Calculations on BCl3(a) → BCl2(a) + Cl(a) on the Ru(0001) facet with RPBE//rev-vdW-DF2 yield an activation barrier from the adsorbed reactant of 0.04 eV and an energy of the transition state relative to the gas-phase reactant of -0.26 eV.

Calculations on the reaction Mo(CO)(NO)* → Mo(CO)* + NO* on Mo(111) with optB88-vdW//rev-vdW-DF2 (remark: the same calculation in rev-vdW-DF2 missed its lab check; only an estimate, as no saddle converged) yield an activation barrier from the adsorbed reactant of 0.53 eV.